We ran HSE06 hybrid DFT on an isolated sheet of ZrHfS₂Te₂ and found that its electron affinity is 4.81 eV.
When the (11-20) surface of YSc2S3 (P-3m1) (7.4 Å film) is calculated with DFT-LDA, the density of states within about 0.2 eV of the Fermi level is 0.590 states/eV per atom.
When Se substituting for O in Sr3GeO (Pnma) (1 in 8) is calculated with PBEsol0, the computed widest gap near the Fermi level is 1.800 eV and the computed gap between filled and empty levels is 1.800 eV.
When the (001) surface of CuNi₄Se₈ (F4̄3m, cubic) (14.8 Å film) is calculated with DFT (PBEsol), the density of states within about 0.2 eV of the Fermi level is 0.595 states/eV per atom.
When Ga₆InAlTe₄Se₄ (P1, triclinic) is calculated with rev-vdW-DF2 (remark: doubtful: the gap is so narrow that the bands may be inverted), the hole mass (harmonic mean over directions) is 0.173 m_e.
When the (112̄0) surface of PdRh (P3m1, trigonal) (6.8 Å film) is calculated with r2SCAN+SOC, the work function is 4.67 eV.
We ran DFT (PBEsol) on Mg5Pd6Sn (P2/m) and found that its volume is 15.9 Å³ per atom.
We ran HSE06 hybrid DFT on CuAgF₆ (R3̄, rhombohedral) and found that its largest spin moment on one atom is 1.256 μB.